DFT results

Ti2NbMo (space group Imm2) by isotropic Eliashberg theory in r2SCAN -> superconducting temperature by isotropic Eliashberg theory in r2SCAN 12.5 K [lab value: Ti0.50Nb0.25Mo0.25 (alloy, Im-3m): superconducting temperature 4.3 K (annealed 1100 C, quenched, cold drawn 99.9%; nominal composition)]
In3Pd2 (space group P-3m1, trigonal) by isotropic Eliashberg theory in r2SCAN -> superconducting temperature by isotropic Eliashberg theory in r2SCAN 0.0 K